Calculated properties

Task: estimate the r²SCAN+rVV10 with HSE06 band edges result for C2/c SrSiO₃(111̄) on top of Fm3̄m NdN(100) (remark: 4f levels left out).
Answer: valence band lineup (film measured from the substrate) -4.29 eV and conduction band lineup (film measured from the substrate) 1.67 eV

Task: estimate the r²SCAN+rVV10 with HSE06 band edges result for P6₃22 CaTa₄O₁₁(112̄2) on top of P3̄m1 BaMg₂As₂(101̄1).
Answer: valence band lineup (film measured from the substrate) -3.81 eV and conduction band lineup (film measured from the substrate) -0.43 eV